DFT results

KFeTi₂O₆ (C2/c, monoclinic) / r²SCAN+rVV10 (remark: not the ground state) / largest spin moment on one atom: 3.800 μB
Fr₂PoCl₄Br₂ (I4/mmm, tetragonal), (101) face, 12.4 Å thick film / HSE12 / ionization energy: 7.12 eV